Calculated properties

At the DFT-r2SCAN level, Bi4IrO9 in R-3c, #167 (remark: the magnetic order is undecided) shows a net magnetic moment of 0.00 μB/atom.
At the DFT-r2SCAN level, CaAg2HfO4 in Pbcn, #60 shows a net magnetic moment of 0.00 μB/atom.
According to r2SCAN+rVV10, Na4WSe4S in Pnma, #62 has a net magnetic moment of 0.00 μB/atom.
According to DFT-r2SCAN, FeRhAl2 in Pmmn (remark: the magnetic order is undecided) has a net magnetic moment of 0.60 μB/atom.
At the r2SCAN+U level, CoMnO2 in Pna21 shows a net magnetic moment of 0.50 μB/atom.
At the r2SCAN+U level, TiGeO2 in P-1 shows a net magnetic moment of 0.00 μB/atom.
At the DFT-r2SCAN level, TaWRe in I4mm, #107 shows a net magnetic moment of 0.00 μB/atom.
At the DFT-r2SCAN level, Hf3TaRh in I4mm, #107 shows a net magnetic moment of 0.00 μB/atom.